According to PBEsol, cubic Pd<sub>3</sub>Ru (space group Pm-3m, cubic) has an energy of formation of 0.20 eV per atom.
According to MACE-MPA-0 (machine-learned potential), orthorhombic AuCsHgTe<sub>2</sub> (space group Cmme, orthorhombic) has an energy of formation of -0.51 eV per atom.
According to SCAN+rVV10, tetragonal As<sub>2</sub>BSc<sub>4</sub> (space group I4/mmm, tetragonal) has a volume of 19.5 Å³ per atom.
According to r2SCAN, tetragonal CePtSi (space group I4<sub>1</sub>md, tetragonal) (at a pressure of 3 GPa) has a reflectance at 589 nm of 55.53 %, a refractive index at 589 nm of 2.481, an extinction coefficient at 589 nm of 3.194, a refractive index at 193 nm of 1.583 and an extinction coefficient at 193 nm of 2.037.
According to HISS, TaIrCo4 (space group F-43m) has a density of states within about 0.2 eV of the Fermi level of 0.514 states/eV per atom, a spin polarisation near the Fermi level of -29.24 % and a largest spin moment on one atom of 2.009 μB.
According to MACE-MPA-0 (machine-learned potential), rhombohedral BiSSc<sub>2</sub> (space group R-3m, rhombohedral) has an energy of formation of -1.22 eV per atom.
According to PBEsol, orthorhombic Hf<sub>3</sub>Zn<sub>5</sub> (space group Pmmm, orthorhombic) has a density of states within about 0.2 eV of the Fermi level of 0.613 states/eV per atom.
At the PBEsol level, Sn6S2PoTe3 (space group C2/m) (+0.75% uniaxial strain along [010]) shows an energy relative to the unstrained cell of 0.203 meV/atom and a uniaxial stress, positive in tension of 0.308 GPa.
According to PBEsol, tetragonal AsLi<sub>2</sub>S<sub>4</sub>Tl (space group I-42m, tetragonal) (biaxial ε<sub>∥</sub> = +0.5%, (100) plane) has an onset of strong absorption (10 per μm) of 2.614 eV, a reflectance at 589 nm of 25.59 %, a refractive index at 589 nm of 3.023, an extinction coefficient at 589 nm of 0.255, a refractive index at 193 nm of 1.681 and an extinction coefficient at 193 nm of 2.035.
At the SCAN level, AgPd4Mo (space group Pmmm, #47) (+2.4% (010) biaxial strain) shows a density of states within about 0.2 eV of the Fermi level of 0.549 states/eV per atom.
According to PBEsol, tetragonal C<sub>5</sub>Ta<sub>4</sub> (space group I4/m, tetragonal) (at the lattice parameters of Ta<sub>4</sub>N<sub>5</sub>) has a density of states within about 0.2 eV of the Fermi level of 0.383 states/eV per atom.
At the r2SCAN level, monoclinic Cr<sub>2</sub>Mo<sub>8</sub>Ta (space group C2/m, monoclinic) shows a density of states within about 0.4 eV of the Fermi level of 0.595 states/eV per atom.